Simulation summary

| formula | system | functional | remark | result |
|---|---|---|---|---|
| clean Ru(0001) surface | reaction AlMe2(OiPr) → AlMe(OiPr)* + Me* (AlMe2(OiPr) = isopropoxodimethylaluminium) at a full inhibitor layer of (dimethylamino)trimethylsilane (bound by SiMe3(NMe2) → SiC5H14N* + ½ H2; 1.9 per nm²), less one molecule per cell,, 1.57 nm² cell, gas at 10 Pa | transition-state theory on r²SCAN+rVV10 | not checked against measurements; an unconfirmed saddle; with estimated vibrations | common logarithm of the rate coefficient for the reverse process (per second) at 250 °C 9.1; base-10 logarithm of the reactive sticking coefficient, 250 °C 0.0 |
| bare W(110) | reaction Hf(OiPr)4 → C12H27HfO4* + H* (by C-H scission; Hf(OiPr)4 = tetraisopropoxohafnium) at a full inhibitor layer of butanethiol (bound by BuSH → C4H9* + S* + ½ H2; 2.7 per nm²), 1.48 nm² cell, gas at 10 Pa | transition-state theory on rev-vdW-DF2//r²SCAN+rVV10 | not checked against measurements; an unconfirmed saddle; with estimated vibrations | common logarithm of the rate coefficient for the reverse process (per second) at 250 °C 1.8; base-10 logarithm of the reactive sticking coefficient, 250 °C -14.5 |
| amorphous HfO2 with 6.7 OH/nm² | reaction O-H* + HfCp(NMe2)3 → O-Hf(C5H5)(NMe2)2* + HNMe2 (HfCp(NMe2)3 = (cyclopentadienyl)tris(dimethylamido)hafnium) at a full inhibitor layer of methanethiol (bound by MeSH + OH* → CH3S* + H2O; 3.3 per nm²), less one molecule per cell,, 1.19 nm² cell, gas at 10 Pa | transition-state theory on rev-vdW-DF2//r²SCAN+rVV10 | not checked against measurements; a spectator ligand has slipped on or left its metal; one patch of a glass that a learned potential made; with estimated vibrations | common logarithm of the rate coefficient for the reverse process (per second) at 250 °C 11.6 |
| TiN (100), bare | reaction Mo(cht)(CO)3 → Mo(cht)(CO)2* + CO* (Mo(cht)(CO)3 = tricarbonyl(cycloheptatriene)molybdenum), 1.16 nm² cell, gas at 10 Pa | transition-state theory on rev-vdW-DF2//r²SCAN+rVV10 | this method missed its lab check on sticking probabilities | common logarithm of the rate coefficient for the reverse process (per second) at 250 °C -2.8 |
| methylated amorphous SiO2 as a model for SiOCH, with 2.8 Si–CH3 nm⁻² and 1.4 OH nm⁻² | reaction Ru(chd)(CO)3 → Ru(chd)(CO)2* + CO (Ru(chd)(CO)3 = tricarbonyl(1,3-cyclohexadiene)ruthenium) at a full inhibitor layer of (dimethylamino)trimethylsilane (bound by SiMe3(NMe2) + H* → SiC3H9* + C2H7N; 0.7 per nm²), 1.45 nm² cell, gas at 10 Pa | transition-state theory on optB88-vdW//r²SCAN+rVV10 | not checked against measurements; a product has no bond to the surface, and might desorb; one patch of a glass that a learned potential made; the slab may have a lower form; with estimated vibrations | common logarithm of the rate coefficient for the reverse process (per second) at 250 °C 12.5; Arrhenius activation energy for desorption of the gaseous product at 250 °C 0.26 eV; log10 k_des (k_des in s⁻¹) for the gaseous product at 250 °C 12.2 |
| bare Mo(110) | reaction Hf(NMe2)4 → C8H23HfN4* + H* (by C-H scission; Hf(NMe2)4 = tetrakis(dimethylamido)hafnium) at a full inhibitor layer of bis(dimethylamino)dimethylsilane (bound by SiMe2(NMe2)2 → SiC6H17N2* + ½ H2; 2.0 per nm²), 1.54 nm² cell, gas at 10 Pa | transition-state theory on optB88-vdW//r²SCAN+rVV10 | not checked against measurements; a product has no bond to the surface, and might desorb; an unconfirmed saddle; the inhibitors move aside, over an unknown barrier; with estimated vibrations | common logarithm of the rate coefficient for the reverse process (per second) at 250 °C 5.7 |
| amorphous Al2O3 with 7.2 OH/nm² | reaction [C5H7O2]* + Mo(PhEt)2 → [C5H7O2]Mo(PhEt)* + PhEt (Mo(PhEt)2 = bis(ethylbenzene)molybdenum) at a full inhibitor layer of acetylacetone (enol) (bound by Hacac + OH* → C5H7O2* + H2O; 3.6 per nm²), less one molecule per cell,, 1.11 nm² cell, gas at 10 Pa | transition-state theory on optB88-vdW//r²SCAN+rVV10 | not checked against measurements; a lower path may exist; from a constrained structure, not a true saddle; one patch of a glass that a learned potential made; the slab has a lower form; with estimated vibrations | common logarithm of the rate coefficient for the reverse process (per second) at 250 °C -3.9; base-10 logarithm of the reactive sticking coefficient, 250 °C -24.7 |
| hydroxylated monoclinic ZrO2(-111), with 4.5 bridging OH per nm² | reaction O-H* + MoO2Cl2 → O-MoO2Cl* + HCl, 1.33 nm² cell, gas at 10 Pa | transition-state theory on ωB97M-V//r²SCAN+rVV10 | r2SCAN+rVV10 missed its lab check on sticking probabilities; a higher saddle may lie on the way; the saddle covers only part of the step | common logarithm of the rate coefficient for the reverse process (per second) at 250 °C 7.5; base-10 logarithm of the reactive sticking coefficient, 250 °C 0.0 |